Simulation summary

PBE0-D3(BJ) predicts that the gas-phase reaction Cd(NEt2)2 → CdH(NEt2) + EtN=CHMe (remark: not checked against measurements) has a ΔH‡ (298 K), one step of 171.1 kJ/mol and a ΔS^‡ for one step at 298 K, 1 bar of -8 J/(mol K).
PBE0-D3(BJ)//ωB97X-D3(BJ) predicts that the gas-phase reaction Ti(N(CH3)2)4 + cyclo[NHSiH2NHSiH2] → Ti(cyclo[NSiH2NHSiH2])(N(CH3)2)3 + HN(CH3)2 (second reactant: a molecular model of a silazane ring of two Si; surface modeled: silicon nitride) (remark: not checked against measurements; a structure keeps a stray imaginary mode) has a 298 K activation enthalpy for the singlet channel measured from the separated-reactant asymptote of 21.0 kJ/mol.
r²SCAN-D4//ωB97X-D3(BJ) predicts that the vapor-phase ligand metathesis of SnCl₄ with Si₂H₆ giving SnHCl₃ and SiH₃SiH₂Cl (remark: not checked against measurements) has a 298 K activation enthalpy for the singlet channel measured from the separated-reactant asymptote of 112.7 kJ/mol.
ωB97M-V//ωB97X-D3(BJ) gives the vapor-phase oxidative addition (OA) step Co(CO)₃ + Si₂H₆ → Co(SiH₃)₂(CO)₃ (remark: this method missed its lab check on activation energies) an enthalpy barrier at 298 K with respect to the free reactants on the doublet potential energy surface of -23.0 kJ/mol.
PW6B95-D3(BJ)//ωB97X-D3(BJ) predicts that the gas-phase reaction Mo(CO)5 + Si(NH2)(OSiH3)3 → MoH(NHSi(OSiH3)3)(CO)5 (second reactant: a molecular model of an amino group on oxide; surface modeled: silicon oxynitride) (remark: not checked against measurements) has a 298 K activation enthalpy for the singlet channel measured from the separated-reactant asymptote of 82.8 kJ/mol.
r²SCAN-D4//ωB97X-D3(BJ) gives the gas-phase abstraction reaction of MoOCl₄ with CH₃ to give MoOCl₃ and CH₃Cl (remark: the same calculation in ωB97M-V missed its lab check on activation energies) an enthalpy barrier at 298 K with respect to the free reactants on the doublet potential energy surface of -18.9 kJ/mol.
CCSD(T)//ωB97X-D3(BJ) gives the protolytic elimination of CH₄ from In(CH₃)₃ + HCl to form In(CH₃)₂Cl in the gas phase (remark: the same calculation in ωB97M-V missed its lab check on activation energies; its basis overbinds saddles with such heavy atoms, so the barrier is probably too low) a 298 K activation enthalpy for the singlet channel measured from the separated-reactant asymptote of 9.9 kJ/mol.
ωB97M-V//ωB97X-D3(BJ) predicts that vapor-phase SiCl₂ insertion into a bond of SiH₂Cl₂ producing SiHCl₂SiHCl₂ (remark: this method missed its lab check on activation energies) has a 298 K activation enthalpy for the singlet channel measured from the separated-reactant asymptote of 78.4 kJ/mol.
r²SCAN+rVV10//PBE0-D3(BJ) predicts that the gas-phase reaction Al(CH3CH(CH2)CH3)3 → Al(CH3CH(CH2)CH3)2(CH3) + CH3CHCH2 (remark: the same calculation in ωB97M-V missed its lab check on main-group barriers) has an enthalpy of activation at 298 K for a single step of 129.4 kJ/mol.
CCSD(T)//PBE0-D3(BJ) predicts that the gas-phase reaction TaBr5 + HF → TaFBr4 + HBr (remark: not checked against measurements; the reactants first form a complex; the barrier from the reactants' complex may be much higher) has a Δ‡H (one step, 298 K, from separated reactants) of 4.6 kJ/mol.
PBE0-D3(BJ)//ωB97X-D3(BJ) predicts that the gas-phase reaction Hf(MeCp)2(CH3)2 + HOSiH2OSiH2OH → Hf(OSiH2OSiH2OH)(MeCp)2(CH3) + CH4 (second reactant: a molecular model of a pair of neighbouring silanols; surface modeled: silica) (remark: not checked against measurements; a proton relay through the neighboring OH wasn't searched, and can be far lower) has a 298 K activation enthalpy for the singlet channel measured from the separated-reactant asymptote of -8.7 kJ/mol.
PW6B95-D3(BJ)//ωB97X-D3(BJ) gives the gas-phase reaction RuO4 + Si(OH)(NH2)3 → RuO3(OSi(NH2)3)(OH) (second reactant: a molecular model of a silanol on nitride; surface modeled: silicon nitride) (remark: not checked against measurements) a 298 K activation enthalpy for the singlet channel measured from the separated-reactant asymptote of 111.5 kJ/mol.
ωB97M(2)//PBE0-D3(BJ) predicts that the gas-phase reaction TeI2 + H2O → TeI(OH) + HI (remark: not checked against measurements; the barrier from the reactants' complex may be much higher) has a Δ‡H (one step, 298 K, from separated reactants) of 146.1 kJ/mol.
PBE0-D3(BJ) predicts that the gas-phase reaction BiPh3 + H2O → BiPh2(OH) + C6H6 (remark: not checked against measurements; the barrier from the reactants' complex may be much higher) has a Δ‡H (one step, 298 K, from separated reactants) of 125.6 kJ/mol and an activation entropy at 298 K and 1 bar for a single step, relative to separated reactants of -150 J/(mol K).
PBE0-D3(BJ) predicts that the gas-phase reaction CrO2Cl2 + HF → CrO2FCl + HCl (remark: not checked against measurements; the barrier from the reactants' complex may be much higher) has a Δ‡H (one step, 298 K, from separated reactants) of 69.7 kJ/mol and an activation entropy at 298 K and 1 bar for a single step, relative to separated reactants of -142 J/(mol K).
ωB97M(2)//PBE0-D3(BJ) predicts that the gas-phase reaction Mo(iPr-amd)3 + NH3 → Mo(NH2)(iPr-amd)2 + HiPr-amd (iPr-amd: N,N'-diisopropylacetamidinato) (remark: not checked against measurements; the saddle lies below the separated products; the barrier from the reactants' complex may be much higher) has a Δ‡H (one step, 298 K, from separated reactants) of 21.0 kJ/mol.
ωB97M(2)//PBE0-D3(BJ) gives the gas-phase reaction BiCl3 + H2O → BiCl2(OH) + HCl (remark: not checked against measurements; the saddle lies below the separated products; the barrier from the reactants' complex may be much higher) a Δ‡H (one step, 298 K, from separated reactants) of 35.7 kJ/mol.
CCSD(T)//PBE0-D3(BJ) gives the gas-phase reaction SiMe(OMe)3 + NH3 → SiMe(NH2)(OMe)2 + MeOH (remark: not checked against measurements; the barrier from the reactants' complex may be much higher) a Δ‡H (one step, 298 K, from separated reactants) of 128.5 kJ/mol.
ωB97M-V//ωB97X-D3(BJ) predicts that vapor-phase HCl addition to RuOF₄ producing Ru(OH)ClF₄ (remark: not checked against measurements; spin-contaminated) has a H(TS) − H(separated reactants) at 298 K on the triplet (S = 1) surface of 122.7 kJ/mol.
r²SCAN-D4//PBE0-D3(BJ) predicts that the gas-phase reaction SnH3(NiPr2) → SnH2 + HNiPr2 (remark: not checked against measurements) has a ΔH‡ (298 K), one step of 158.2 kJ/mol.
r²SCAN-D4//ωB97X-D3(BJ) predicts that the gas-phase reaction SiCl(CH3)3 + B(OH)(OSiH3)2 → Si(CH3)3(OB(OSiH3)2) + HCl (second reactant: a molecular model of boron's hydroxyl; surface modeled: silica) (remark: not checked against measurements) has a 298 K activation enthalpy for the singlet channel measured from the separated-reactant asymptote of 119.1 kJ/mol.
PBE0-D3(BJ)//ωB97X-D3(BJ) predicts that the gas-phase abstraction SiHCl3 + SiH3 → SiHCl2 + SiH3Cl (remark: the same calculation in ωB97M-V missed its lab check on activation energies) has an enthalpy barrier at 298 K with respect to the free reactants on the doublet potential energy surface of 59.1 kJ/mol.
CCSD(T)//PBE0-D3(BJ) gives the gas-phase reaction Al(N(CH3)2)2(MeCp) → AlH(N(CH3)2)(MeCp) + CH3NCH2 (remark: the same calculation in ωB97M-V missed its lab check on main-group barriers) an enthalpy of activation at 298 K for a single step of 178.6 kJ/mol.
ωB97M-V//ωB97X-D3(BJ) gives the gas-phase reaction HfI4 + Si(OH)(OSiH3)3 → Hf(OH)I3 + SiI(OSiH3)3 (second reactant: a molecular model of a lone silanol; surface modeled: silica) (remark: not checked against measurements; the saddle lies below the separated products; another of the model's groups binds in the highest saddle, which may lie too low) a 298 K activation enthalpy for the singlet channel measured from the separated-reactant asymptote of 11.4 kJ/mol.
ωB97M-V//ωB97X-D3(BJ) gives the gas-phase protolysis Ni(CH2CHCH2)Cp + HI → NiCpI + CH3CHCH2 (remark: this method missed its lab check on activation energies) a H(TS) − H(separated reactants) at 298 K on the triplet (S = 1) surface of 62.5 kJ/mol.
PBE0-D3(BJ) predicts that the gas-phase reaction Si(nPr)Cl3 + H2O → Si(nPr)Cl2(OH) + HCl (remark: not checked against measurements; the barrier from the reactants' complex may be much higher) has a Δ‡H (one step, 298 K, from separated reactants) of 70.2 kJ/mol and an activation entropy at 298 K and 1 bar for a single step, relative to separated reactants of -159 J/(mol K).
ωB97M(2)//PBE0-D3(BJ) gives the gas-phase reaction Ta((CH3)3CN)(N(CH3)2)3 → Ta((CH3)3CN)(CH3NCH2)(N(CH3)2) + HN(CH3)2 (remark: the same calculation in ωB97M-V missed its lab check on main-group barriers; the saddle lies below the separated products) an enthalpy of activation at 298 K for a single step of 159.4 kJ/mol.
ωB97M-V//PBE0-D3(BJ) gives the gas-phase reaction RuCp2 + HF → RuCpF + CpH (remark: not checked against measurements; the saddle lies below the separated products; the barrier from the reactants' complex may be much higher) a Δ‡H (one step, 298 K, from separated reactants) of 183.7 kJ/mol, a Gibbs free energy of activation at 298 K and 1 bar (one step, relative to separated reactants) of 216 kJ/mol, a Gibbs free energy of activation at 500 K and 1 bar (one step, relative to separated reactants) of 239 kJ/mol and a Gibbs free energy of activation at 700 K and 1 bar (one step, relative to separated reactants) of 263 kJ/mol.
r²SCAN-D4//PBE0-D3(BJ) predicts that the gas-phase reaction SnH3Br → SnH2 + HBr (remark: not checked against measurements; the saddle lies below the separated products) has a ΔH‡ (298 K), one step of 169.1 kJ/mol.
PBE0-D3(BJ)//ωB97X-D3(BJ) predicts that the vapor-phase ligand metathesis of SiCl₄ with BH₃ giving SiHCl₃ and BH₂Cl (remark: not checked against measurements) has a 298 K activation enthalpy for the singlet channel measured from the separated-reactant asymptote of 36.8 kJ/mol.
PBE0-D3(BJ)//ωB97X-D3(BJ) gives vapor-phase SiF₂ insertion into a bond of SiH₃N(CH₃)₂ producing CH₃N(CH₃)SiH₂SiHF₂ (remark: the same calculation in ωB97M-V missed its lab check on activation energies) a 298 K activation enthalpy for the singlet channel measured from the separated-reactant asymptote of 42.5 kJ/mol.
ωB97M-V//ωB97X-D3(BJ) gives the gas-phase reaction Ti(N(CH3)2)4 + Si(NH2)4 → Ti(NHSi(NH2)3)(N(CH3)2)3 + HN(CH3)2 (second reactant: a molecular model of an amino group; surface modeled: silicon nitride) (remark: not checked against measurements; another of the model's groups binds in the highest saddle, which may lie too low) a 298 K activation enthalpy for the singlet channel measured from the separated-reactant asymptote of 32.4 kJ/mol.